Calculations on orthorhombic PdN2Se(010) in #63 (terminated by 2 N over 2 N) with r2SCAN+rVV10 yield a work function Φ of 5.23 eV.

Calculations on monoclinic Ba2LaBiO6(001) in #12 (terminated by a half-occupied layer of La over O) with r2SCAN yield an offset of occupied surface levels above the VB edge of 0.15 eV and a mean tensile surface stress (τ11 + τ22)/2 of 0.7 N/m.